Simulation summary

- ScPdAg [I4mm], (100) surface, 8.5 Å film: HSE calculated band gap 0.00 eV